gaseous SeCl(OSiMe3), name: chloro(trimethylsiloxo)selenium; ωB97X-D3(BJ); interatomic distance d(Se-Cl) 2.158 angstrom; interatomic distance d(Se-O) 1.758 angstrom; angle between the Se–Cl and Se–O bonds 100 degrees
Cr in bcc Mo at the Σ = 3 symmetric tilt boundary, GB plane (112), rotation axis [1-10], substituting for Mo 1.4 Å from the boundary plane, one solute atom per 0.73 nm²; r2SCAN (remark: this method missed its lab check); solute binding energy relative to a substitutional site in bulk Mo, negative if bound -0.04 eV
non-crystalline GeSe, reaction Ge-Ge + HF → Ge-F + H-Ge of one molecule with one Ge-Ge bond, at the bond with the lowest transition state found; r2SCAN+rVV10 (remark: barely checked against measurements; a learned potential made the glass; probably about 0.2 eV too low, to judge by coupled cluster on molecules); activation energy Ea from the lowest-energy pre-reaction state at the bond 0.69 eV
β-Ga2O3 (C2/m) with Re on 8.33% of the Ga sites (3.2×10²¹ cm⁻³), periodic array of neutral dopants, site beside 6 O, at the undoped r2SCAN lattice, no spin-orbit coupling; r2SCAN (remark: not checked against measurements; dopant states pin the Fermi level, so the carrier count is an estimate); doping-induced shift of the lowest level of the split conduction band edge (minority spin) 0.139 eV; spectral weight (SW) of the lowest-energy minority-spin level arising from CBM splitting 88 %; doping-induced shift of the second-lowest level of the split conduction band edge (minority spin) 0.618 eV; minority-spin spectral weight carried by the second-lowest level arising from the splitting of the conduction band minimum (CBM) 8 %
gas-phase ion-pair formation e⁻ + Sb(SiMe3)Cl2 → Sb(SiMe3)Cl⁺ (rearranged) + Cl⁻ + e⁻; B2GP-PLYP-D3(BJ)//ωB97X-D3(BJ) (remark: not checked against measurements); thermodynamic energy threshold E_thr at 0 K 7.07 eV
H-terminated Si(100)-(2×1) (one H per dimer atom), etch step (*Si)2(*SiH)Si• + CCl4(g) → (*Si)2(*SiH)SiCl + CCl3(g) (the dangling bond taking Cl from CCl4), 1.18 nm² cell; HSE06-D3(BJ)//r2SCAN+rVV10 with a ωB97M-V cluster correction (remark: not checked against measurements); reactant adsorption energy (negative if bound) -0.42 eV; E(separated products) − E(separated reactants) -1.39 eV; final-state energy relative to the separated reactants (products still adsorbed) -1.64 eV; desorption energy E_des of the volatile product 0.26 eV
amorphous phase of In-Ga-Zn-O with 3:1:2 cation stoichiometry, Zn atom (bonded to 5 O; 2.78 Å from the defect) at interstitial H (charge +1; as a hydroxyl; nearest metals In at 2.5 Å, Ga at 2.5 Å, In at 2.6 Å, In at 2.7 Å and Zn at 2.8 Å); r2SCAN (remark: not checked against measurements; a learned potential made the glass; without the cell's charged background, about 0.2 eV higher per unit of positive charge; with the core hole its sign may differ); initial-state Zn 1s core-level shift (CLS) from the mean Zn binding energy in the defect-free film 0.29 eV; initial-state Zn 1s core-level binding energy shift relative to the same atom in the defect-free structure 0.14 eV
Sn/Re(0001) (single adatom); r2SCAN+rVV10; shortest interatomic distance to Re at the top of the lowest hopping barrier 2.75 angstrom; zTS − z_top(clean) for the lowest-barrier hop 2.30 angstrom; QTAIM (Bader) charge at the saddle point of the lowest-barrier hop 0.28 e; adatom spin moment magnitude (Hirshfeld) at the lowest-barrier hopping saddle point 0.00 μB
alpha-Al2O3, Al vacancy complexed with Hf on the Al site, charge +1, spin 3/2, about C1 symmetry; PBEsol on HSE06 geometries (remark: the ground state is unsure); total net spin on aluminum atoms -0.02 electrons; total net spin on hafnium atoms 0.00 electrons; total net spin on oxygen atoms 3.02 electrons
H at an O vacancy near the interface of SiO2 with relaxed Si0.25Ge0.75(001), 0.0 Å into the amorphous SiO2 from interface 1; HSE06 (remark: one site in one model); net magnetic moment (spin only) in charge state -1 0.00 μB; shortest bond distance from the H atom, to a neighbouring Si, charge state -1 1.514 angstrom; intrinsic atomic orbital charge, H atom, q = -1 -0.17 e
the aqueous cleavage of the Ge-Si bond of GeH(SiH3)2-SiH3 (a cluster model of SiGe) by OH⁻ with N(CH3)4⁺, 3 further explicit waters, etchant at 1 mol/L, its parts already together, direct path with no adduct; LC-ωPBE-D3(BJ)/SMD//B3LYP-D4 (remark: this method missed its lab check); Gibbs free energy of the reactant complex relative to the separated reactants at 25 °C 25.7 kJ mol⁻¹; Gibbs free energy ΔG of transition state 1 (where Ge–O forms, Ge–Si breaks and H is transferred) relative to the reactants at infinite separation at 25 °C 119.9 kJ mol⁻¹; Gibbs free energy change from the separated reactants to the bond-cleaved intermediate bearing a new group on the central atom at 25 °C 122.7 kJ mol⁻¹; relative Gibbs energy of TS2 (hydrogen transfer, 25 °C, separated reactants as zero) 127.9 kJ mol⁻¹; G(product complex) − G(separated reactants) at 25 °C 36.7 kJ mol⁻¹
amorphous In-Ga-Zn oxide (In:Ga:Zn = 3:2:1), O atom (bonded to 4 In; 2.99 Å from the defect) at an O vacancy (charge +2; the missing O was bonded to 2 In and 1 Ga; nearest metals Ga at 2.1 Å, In at 2.4 Å, In at 2.4 Å, In at 3.5 Å and Ga at 3.7 Å); LAK on r2SCAN geometries (remark: such values missed their lab check; a learned potential made the glass); ¹⁷O C_Q -1.39 MHz
amorphous InZnO_x (In/Zn = 1/3), Zn atom (bonded to 4 O; 3.13 Å from the defect) at an O vacancy holding one H (charge +1; as H on metal; the missing O was bonded to 2 In and 2 Zn; nearest metals Zn at 1.9 Å, Zn at 2.2 Å, In at 2.4 Å, In at 2.4 Å and Zn at 3.1 Å); r2SCAN (remark: not checked against measurements; a learned potential made the glass; without the cell's charged background, about 0.2 eV higher per unit of positive charge; with the core hole its sign may differ); initial-state Zn 1s core-level shift (CLS) from the mean Zn binding energy in the defect-free film 0.47 eV; initial-state Zn 1s core-level binding energy shift relative to the same atom in the defect-free structure 0.12 eV
amorphous InGaZnO4 surface with 6.9 OH groups per nm², band of the O-H stretch of OH bonded to Al and In (one mode per cell) at the reacting site after the step O-H* + AlMe3 → O-AlMe2* + CH4, 1.2 nm² cell; r2SCAN+rVV10 (remark: not checked against measurements; one small patch, and a learned potential made the glass; the product may have lower forms); absolute IR intensity A per cell (E-field perpendicular to the surface) 19 km/mol
clean (-111) surface of monoclinic ZrO2, ordered monolayer of the phosphonic acid C6H6F9O3P (R-PO(OH)2 → RPO3H* + H*, R = 1H,1H,2H,2H-perfluorohexyl, H* on a surface anion), 3.38 molecules per nm², 3 per cell; r2SCAN+rVV10 on rev-vdW-DF2 geometries (remark: this kind of calculation missed its lab check; such changes were mostly too negative); coating-induced vacuum level shift without band bending 0.54 eV
a-SiO2 with OH:Si = 1:6 (Si36O75H6 cell), reaction Si-O + HBr → Si-Br + H-O of one molecule with one Si-O bond, at one 1.64 Å bond picked for a low transition state, with the attacked Si bonded to 4 O, and the leaving O to 2 Si at an angle of 125° to the bond; r2SCAN on r2SCAN+rVV10 geometries (remark: barely checked against measurements; the glass is a bond-switching model; probably about 0.2 eV too low, to judge by coupled cluster on molecules; the highest of 2 saddles; a higher saddle may lie on the way); transition state energy ETS (referenced to the free gas and pristine glass) 0.94 eV; activation energy Ea from the lowest-energy pre-reaction state at the bond 1.13 eV
amorphous ZrO2 on amorphous SiO2, O vacancy (charge +1; spin moment 1 μB; 2.8 Å into the amorphous ZrO2 from the interface; nearest its centre are O at 1.6 Å, O at 1.6 Å and Zr at 1.6 Å) in a stack; PBEsol on HSE06 geometries (remark: atoms' shifts narrowly missed their lab check; one small model of the interface; includes a wider rearrangement of the stack; atoms move off their sites); defect-induced O 1s BE shift without final-state effects (one atom 1.6 Å from the defect center, lower signed value of the 2 site types there) -0.04 eV; initial-state O 1s core-electron binding energy shift (ΔCEBE) induced by the defect on one atom lying 1.6 Å from its centre, the higher in value of 2 classes at that radius 0.26 eV; defect-induced initial-state Zr 3d core-level shift for one atom 1.6 Å from the defect center -0.06 eV; defect-induced initial-state Zr 3d core-level shift for one atom 2.3 Å from the defect center -0.15 eV; defect-induced initial-state O 1s core-level shift for one atom 2.3 Å from the defect center 0.47 eV; defect-induced initial-state O 1s core-level shift for one atom 2.5 Å from the defect center 0.25 eV
SiCO glass without hydrogen (carbon content 9 at.%, represented by Si42C10O64), reaction Si-O + H2S → Si-SH + H-O of one molecule with one Si-O bond, at one 1.63 Å bond picked as typical, with the attacked Si bonded to 4 O, and the leaving O to 2 Si at an angle of 134° to the bond; transition-state theory on r2SCAN+rVV10 (remark: not checked against measurements; the glass is a bond-switching model; no tunnelling or back reaction); base-10 logarithm of the ZPE-inclusive rate prefactor in s⁻¹ at 900 °C 10.6
amorphous Ga-Zn oxide (Ga:Zn = 5:1), O atom (bonded to 2 Ga and 1 Zn; 1.94 Å from the defect) at interstitial H (charge -1; as a hydroxyl; nearest metals Ga at 2.5 Å, Zn at 2.5 Å, Ga at 2.6 Å, Ga at 2.7 Å and Ga at 2.9 Å); LAK on r2SCAN geometries (remark: such values missed their lab check; a learned potential made the glass; metals trap two of the electrons); ¹⁷O C_Q 4.75 MHz
P42/nmc-phase ZrO2 whose cation sites are 18.8% Tb and whose O sites are 4.69% vacant, the vacancies compensating the dopant, stress-free, one quasi-random Zr26Tb6O61 cell; HSE06 on r2SCAN+rVV10 geometries (remark: not checked against measurements; the polar phase is strongly distorted; a more distorted form of the stress-free polar phase is lower; nearer to cubic than to tetragonal; 4f levels left out); shift of the highest occupied level from its position in the polar Pca2_1 phase, using anion alignment 0.03 eV; E_CBM − E_CBM(polar Pca21 phase), aligned at the anions 0.42 eV
Cl on O's site in amorphous Ga-Zn oxide (Ga:Zn = 1:1); HSE06 (relaxed in HSE06) (remark: a learned potential made the glass; not checked against measurements); σ(ΔE_rxn) over sites for filling V_O from ½Cl2 (q = 0 → +1, EF = EC) 0.46 eV; σ(ΔE_rxn) over sites for filling V_O from ½Cl2 (q = +2 → +1, EF = EC) 0.50 eV
adsorbed aluminum cluster of 3 atoms on clean TaC(100), unreacted with the surface; RPBE (remark: the same calculation in r2SCAN+rVV10 missed its lab check); E(heaped or upright) − E(flat-lying) 0.83 eV
the reaction Rh(acac)(CO)2* → Rh(acac)(CO)* + CO* on Rh(211) precovered with 11.2 H per nm², 1.78 nm² cell, acac: acetylacetonate; rev-vdW-DF2; dTS(Rh-C), breaking bond 2.46 angstrom; ν‡ (magnitude of the imaginary frequency, fixed slab) 161 1/cm; transition-state net Bader charge of the adsorbate -0.52 e; ZPE(TS) − ZPE(reactant state) -0.02 eV
c-BN, B-on-N antisite, net spin 0 μB at charge +4 and 1 μB at charge +3; HISS (remark: one charge is never the lowest (negative U); an unsure charge correction; such values missed their lab check); luminescence band width at 0 K for capture of an electron by the defect with charge +4 0.67 eV